DFT results

When the reaction Mo(PhMe)2* → Mo(cyclo[C(CH2)CHCHCHCHCH])(PhMe)* + H* on Mo(110) is calculated with harmonic transition-state theory on r2SCAN+rVV10//rev-vdW-DF2 (remark: the same calculation in rev-vdW-DF2 missed its lab check on barriers; an adsorbate's ring lies on the surface, and has nearly left its metal), the log10 of the site-normalized backward rate constant in s⁻¹ at unit coverages, 300 °C is -24.7.